Within harmonic transition-state theory on r2SCAN+rVV10//rev-vdW-DF2, the reaction SiHCl3* → SiCl3* + H* on Ni/Si-terminated NiSi(111) precovered with 1.9 acac per nm² (1.54 nm² cell, acac: acetylacetonate) (remark: the same calculation in rev-vdW-DF2 missed its lab check on clean surfaces' barriers; may be too fast, as any rise to the separated fragments isn't counted) is found to have a log10(k1/s⁻¹), forward step, T = 200 °C of 7.9, a log10(k1/s⁻¹), forward step, T = 300 °C of 8.5, a log10(k1/s⁻¹), forward step, T = 400 °C of 9.0 and a log10(sr) at 300 °C, with sr the reactive sticking coefficient without blocking by the layer of -3.5.

Within harmonic transition-state theory on r2SCAN+rVV10//rev-vdW-DF2, the reaction Ir(MeCp)(chd)* + O* → Ir(MeCp)* + cyclo[CH(O)CHCH2CH2CHCH]* on Ir(211) (chd: 1,3-cyclohexadiene) (remark: the same calculation in rev-vdW-DF2 missed its lab check on barriers; an adsorbate's ring lies on the surface, and has nearly left its metal; a much lower path may exist; only an estimate, as no saddle converged) is found to have a log₁₀(k1/s⁻¹), forward step, per site with θ = 1 for each adsorbed reactant, T = 200 °C of -18.7, a log₁₀(k1/s⁻¹), forward step, per site with θ = 1 for each adsorbed reactant, T = 300 °C of -13.1 and a log₁₀(k1/s⁻¹), forward step, per site with θ = 1 for each adsorbed reactant, T = 400 °C of -9.2.